1. TaB2 in P6/mmm, H trapped at a vacancy of Ta: RPBE on rescaled r²SCAN geometries (remark: not checked against measurements; the real crystal is probably full of vacancies, unlike this ideal one) base-10 logarithm of the number of vacancies per host atom needed to bind half of the hydrogen atoms at 100 °C -15.9, base-10 logarithm of the number of vacancies per host atom needed to bind half of the hydrogen atoms at 400 °C -9.3, base-10 logarithm of the number of vacancies per host atom needed to bind half of the hydrogen atoms at 800 °C -6.3